{"compound": "ScAuZnIn", "space_group": "F4̄3m, #216", "method": "GGA-PBEsol", "ΔE_f [eV per atom]": -0.49}
{"compound": "Al₂SiTe", "space_group": "I4̄2d, #122", "method": "r2SCAN meta-GGA", "ΔE_f [eV per atom]": -0.20}